First-principles data

[MACE-MPA-0+D3(BJ) (machine-learned potential)] Zn2BiSbN4 (Pmn2_1, orthorhombic): elastic-constant Debye temperature TD = 306.1 K
[DFT (r2SCAN)] (11-20) InGa4As3Sb2 surface (R3m, rhombohedral), 6.3 Å film: calculated smallest valence-to-conduction band gap at the same k-point = 0.652 eV
[DFT-PBEsol] Ni2Cu7 (P-31m), neutral Cu vacancy (next to 10 Cu and 2 Ni), 27-atom cell: electronic DOS in a window of about ±0.4 eV centered on the Fermi energy = 0.617 states/eV per atom
[hybrid DFT (HSE06)] (0 1 0) cementite-type Cr3C surface, 9.9 Å film: electronic DOS in a window of about ±0.2 eV centered on the Fermi energy = 0.580 states/eV per atom
[HSE06+D3(BJ)] Zr2VS4Te2 (Cm, monoclinic), neutral vanadium-on-Zr antisite defect (4-fold site), 27-atom cell, from the pure elements (remark: doubtful: it includes the strain energy of another functional's geometry): formation energy E_f = 2.42 eV
[HSE12s] (0 1 0) SrLaGa2 surface (P2_1/m, monoclinic), 10.8 Å film: electronic DOS in a window of about ±0.2 eV centered on the Fermi energy = 0.736 states/eV per atom
[MS0] HfTiSi2O8 (C222, orthorhombic), neutral O monovacancy (site 2 of 3), 48-atom cell, from the pure elements (remark: doubtful: it includes the strain energy of another functional's geometry): formation energy E_f = 5.91 eV
[DFT (r2SCAN)] ZnTe (P6_422, hexagonal), Ti dopant on a Zn site, 1 in 12: total magnetization of the cell = 2 Bohr magnetons, maximum local spin moment = 1.630 Bohr magnetons